{"formula": "Cu2GaBSe4", "sg": "I-4", "xc": "r2SCAN", "u_rms,∥c(Se, 298 K) [angstrom]": 0.085, "u_rms,⊥c(Se, 298 K) [angstrom]": 0.083}
{"formula": "BaDy2PdO5", "sg": "P4/mbm", "xc": "r2SCAN", "u_rms,∥c(Ba, 298 K) [angstrom]": 0.089, "u_rms,⊥c(Ba, 298 K) [angstrom]": 0.078, "u_rms,∥c(Dy, 298 K) [angstrom]": 0.065, "u_rms,⊥c(Dy, 298 K) [angstrom]": 0.064, "u_rms,∥c(Pd, 298 K) [angstrom]": 0.051, "u_rms,⊥c(Pd, 298 K) [angstrom]": 0.062}
{"formula": "K2Mn(SeO3)2", "sg": "R-3m", "xc": "r²SCAN+U", "u_rms,∥c(O, 298 K) [angstrom]": 0.126, "u_rms,⊥c(O, 298 K) [angstrom]": 0.129}
{"formula": "RhNbO4", "sg": "I41md", "xc": "r2SCAN", "u_rms,∥c(Rh, 298 K) [angstrom]": 0.052, "u_rms,⊥c(Rh, 298 K) [angstrom]": 0.052, "u_rms,∥c(Nb, 298 K) [angstrom]": 0.062, "u_rms,⊥c(Nb, 298 K) [angstrom]": 0.068, "u_rms,∥c(O, 298 K) [angstrom]": 0.066, "u_rms,⊥c(O, 298 K) [angstrom]": 0.076}
{"formula": "Lu4Zr3O12", "sg": "P-1", "xc": "r2SCAN", "root mean square displacement (RMSD) of Lu along the crystallographic a axis at 298 K [angstrom]": 0.065, "u_rms(Lu) along b at 298 K [angstrom]": 0.061, "u_rms,∥c(Lu, 298 K) [angstrom]": 0.063, "root mean square displacement (RMSD) of Zr along the crystallographic a axis at 298 K [angstrom]": 0.058, "u_rms(Zr) along b at 298 K [angstrom]": 0.059, "u_rms,∥c(Zr, 298 K) [angstrom]": 0.070}
{"formula": "TiTa2O6", "sg": "P42/mnm", "xc": "r²SCAN+U", "u_rms,∥c(Ti, 298 K) [angstrom]": 0.068, "u_rms,⊥c(Ti, 298 K) [angstrom]": 0.066, "u_rms,∥c(Ta, 298 K) [angstrom]": 0.063, "u_rms,⊥c(Ta, 298 K) [angstrom]": 0.068, "u_rms,∥c(O, 298 K) [angstrom]": 0.074, "u_rms,⊥c(O, 298 K) [angstrom]": 0.079}
{"formula": "MnSc2Se4", "sg": "C2/m", "xc": "r2SCAN", "root mean square displacement (RMSD) of Mn along the crystallographic a axis at 298 K [angstrom]": 0.108, "u_rms(Mn) along b at 298 K [angstrom]": 0.120, "u_rms,∥c(Mn, 298 K) [angstrom]": 0.120, "root mean square displacement (RMSD) of Sc along the crystallographic a axis at 298 K [angstrom]": 0.095, "u_rms(Sc) along b at 298 K [angstrom]": 0.089, "u_rms,∥c(Sc, 298 K) [angstrom]": 0.089}
{"formula": "YGaSi", "sg": "Imma", "xc": "r2SCAN", "root mean square displacement (RMSD) of Y along the crystallographic a axis at 298 K [angstrom]": 0.077, "u_rms(Y) along b at 298 K [angstrom]": 0.074, "u_rms,∥c(Y, 298 K) [angstrom]": 0.077, "root mean square displacement (RMSD) of Ga along the crystallographic a axis at 298 K [angstrom]": 0.141, "u_rms(Ga) along b at 298 K [angstrom]": 0.073, "u_rms,∥c(Ga, 298 K) [angstrom]": 0.071}
{"formula": "YZn5", "sg": "P6/mmm", "xc": "r2SCAN", "u_rms,∥c(Y, 298 K) [angstrom]": 0.099, "u_rms,⊥c(Y, 298 K) [angstrom]": 0.088, "u_rms,∥c(Zn, 298 K) [angstrom]": 0.082, "u_rms,⊥c(Zn, 298 K) [angstrom]": 0.103}
{"formula": "Ni2Si (dinickel silicide)", "sg": "Pnma", "xc": "r2SCAN", "root mean square displacement (RMSD) of Ni along the crystallographic a axis at 298 K [angstrom]": 0.076, "u_rms(Ni) along b at 298 K [angstrom]": 0.073, "u_rms,∥c(Ni, 298 K) [angstrom]": 0.072, "root mean square displacement (RMSD) of Si along the crystallographic a axis at 298 K [angstrom]": 0.088, "u_rms(Si) along b at 298 K [angstrom]": 0.065, "u_rms,∥c(Si, 298 K) [angstrom]": 0.072}
{"formula": "Zn2GeO4 (zinc germanate)", "sg": "P4122", "xc": "r2SCAN", "u_rms,∥c(Zn, 298 K) [angstrom]": 0.076, "u_rms,⊥c(Zn, 298 K) [angstrom]": 0.073, "u_rms,∥c(Ge, 298 K) [angstrom]": 0.058, "u_rms,⊥c(Ge, 298 K) [angstrom]": 0.058, "u_rms,∥c(O, 298 K) [angstrom]": 0.071, "u_rms,⊥c(O, 298 K) [angstrom]": 0.069}
{"formula": "MnGaTeO6", "sg": "C2/c", "xc": "r²SCAN+U", "root mean square displacement (RMSD) of Te along the crystallographic a axis at 298 K [angstrom]": 0.052, "u_rms(Te) along b at 298 K [angstrom]": 0.052, "u_rms,∥c(Te, 298 K) [angstrom]": 0.059, "root mean square displacement (RMSD) of O along the crystallographic a axis at 298 K [angstrom]": 0.071, "u_rms(O) along b at 298 K [angstrom]": 0.071, "u_rms,∥c(O, 298 K) [angstrom]": 0.075}
{"formula": "YPt4In4", "sg": "P63/mmc", "xc": "r2SCAN", "u_rms,∥c(Y, 298 K) [angstrom]": 0.071, "u_rms,⊥c(Y, 298 K) [angstrom]": 0.078, "u_rms,∥c(Pt, 298 K) [angstrom]": 0.079, "u_rms,⊥c(Pt, 298 K) [angstrom]": 0.085, "u_rms,∥c(In, 298 K) [angstrom]": 0.087, "u_rms,⊥c(In, 298 K) [angstrom]": 0.085}
{"formula": "Zn2AuGaTe4", "sg": "I-42m", "xc": "r²SCAN+rVV10", "u_rms,∥c(Zn, 298 K) [angstrom]": 0.130, "u_rms,⊥c(Zn, 298 K) [angstrom]": 0.130, "u_rms,∥c(Au, 298 K) [angstrom]": 0.167, "u_rms,⊥c(Au, 298 K) [angstrom]": 0.166, "u_rms,∥c(Ga, 298 K) [angstrom]": 0.111, "u_rms,⊥c(Ga, 298 K) [angstrom]": 0.114}
{"formula": "La2NiSnO6", "sg": "P21/c", "xc": "r²SCAN+U", "root mean square displacement (RMSD) of Sn along the crystallographic a axis at 298 K [angstrom]": 0.058, "u_rms(Sn) along b at 298 K [angstrom]": 0.058, "u_rms,∥c(Sn, 298 K) [angstrom]": 0.058, "root mean square displacement (RMSD) of O along the crystallographic a axis at 298 K [angstrom]": 0.083, "u_rms(O) along b at 298 K [angstrom]": 0.086, "u_rms,∥c(O, 298 K) [angstrom]": 0.084}
{"formula": "GdCoGa2", "sg": "Cmmm", "xc": "r2SCAN", "root mean square displacement (RMSD) of Ga along the crystallographic a axis at 298 K [angstrom]": 0.079, "u_rms(Ga) along b at 298 K [angstrom]": 0.080, "u_rms,∥c(Ga, 298 K) [angstrom]": 0.099}
{"formula": "Y5ScN6", "sg": "C2/m", "xc": "r2SCAN", "root mean square displacement (RMSD) of Y along the crystallographic a axis at 298 K [angstrom]": 0.058, "u_rms(Y) along b at 298 K [angstrom]": 0.058, "u_rms,∥c(Y, 298 K) [angstrom]": 0.058, "root mean square displacement (RMSD) of Sc along the crystallographic a axis at 298 K [angstrom]": 0.074, "u_rms(Sc) along b at 298 K [angstrom]": 0.075, "u_rms,∥c(Sc, 298 K) [angstrom]": 0.074}
{"formula": "TiW3", "sg": "Immm", "xc": "r2SCAN", "root mean square displacement (RMSD) of Ti along the crystallographic a axis at 298 K [angstrom]": 0.061, "u_rms(Ti) along b at 298 K [angstrom]": 0.059, "u_rms,∥c(Ti, 298 K) [angstrom]": 0.057, "root mean square displacement (RMSD) of W along the crystallographic a axis at 298 K [angstrom]": 0.052, "u_rms(W) along b at 298 K [angstrom]": 0.051, "u_rms,∥c(W, 298 K) [angstrom]": 0.051}
{"formula": "ordered MgSnAs0.5P1.5", "sg": "C2", "xc": "r²SCAN+rVV10", "root mean square displacement (RMSD) of As along the crystallographic a axis at 298 K [angstrom]": 0.106, "u_rms(As) along b at 298 K [angstrom]": 0.100, "u_rms,∥c(As, 298 K) [angstrom]": 0.104, "root mean square displacement (RMSD) of P along the crystallographic a axis at 298 K [angstrom]": 0.101, "u_rms(P) along b at 298 K [angstrom]": 0.101, "u_rms,∥c(P, 298 K) [angstrom]": 0.101}
{"formula": "Sm3NiGaS7", "sg": "P63", "xc": "r2SCAN", "u_rms,∥c(Sm, 298 K) [angstrom]": 0.092, "u_rms,⊥c(Sm, 298 K) [angstrom]": 0.090, "u_rms,∥c(Ni, 298 K) [angstrom]": 0.096, "u_rms,⊥c(Ni, 298 K) [angstrom]": 0.092, "u_rms,∥c(Ga, 298 K) [angstrom]": 0.078, "u_rms,⊥c(Ga, 298 K) [angstrom]": 0.094}
{"formula": "SmPS", "sg": "Pnma", "xc": "r2SCAN", "root mean square displacement (RMSD) of Sm along the crystallographic a axis at 298 K [angstrom]": 0.071, "u_rms(Sm) along b at 298 K [angstrom]": 0.069, "u_rms,∥c(Sm, 298 K) [angstrom]": 0.081, "root mean square displacement (RMSD) of P along the crystallographic a axis at 298 K [angstrom]": 0.084, "u_rms(P) along b at 298 K [angstrom]": 0.083, "u_rms,∥c(P, 298 K) [angstrom]": 0.083}
{"formula": "KNaTiO3", "sg": "C2/c", "xc": "r2SCAN", "root mean square displacement (RMSD) of Ti along the crystallographic a axis at 298 K [angstrom]": 0.087, "u_rms(Ti) along b at 298 K [angstrom]": 0.083, "u_rms,∥c(Ti, 298 K) [angstrom]": 0.068, "root mean square displacement (RMSD) of O along the crystallographic a axis at 298 K [angstrom]": 0.105, "u_rms(O) along b at 298 K [angstrom]": 0.116, "u_rms,∥c(O, 298 K) [angstrom]": 0.093}
{"formula": "Mn2GaCr3Se8", "sg": "R-3m", "xc": "r2SCAN", "u_rms,∥c(Se, 298 K) [angstrom]": 0.088, "u_rms,⊥c(Se, 298 K) [angstrom]": 0.088}
{"formula": "BaPr2In2O7", "sg": "P42/mnm", "xc": "r2SCAN", "u_rms,∥c(Ba, 298 K) [angstrom]": 0.087, "u_rms,⊥c(Ba, 298 K) [angstrom]": 0.098, "u_rms,∥c(Pr, 298 K) [angstrom]": 0.065, "u_rms,⊥c(Pr, 298 K) [angstrom]": 0.071, "u_rms,∥c(In, 298 K) [angstrom]": 0.071, "u_rms,⊥c(In, 298 K) [angstrom]": 0.059}